Calculated properties

According to r2SCAN, the Hf3GeO8(1 1 0) surface in P-43m (outermost layer HfGeO4, subsurface 2 O, from the bulk band edges) has an EA of 2.16 eV.